Computed values

compound & space group & case & method & remark & result \\
\hline
YSc2InN4 & R3m & +1.5% biaxial strain in the (0001) plane, other dimensions held & r2SCAN & - & electron effective mass m* 0.46 mₑ \\
Cu & - & biaxial ε$_{∥}$ = +1%, (001) plane & PBEsol & doubtful: the differences between the cells may be largely numerical noise or rounding & DOS within ~0.2 eV of E$_{F}$ 0.299 states/eV per atom \\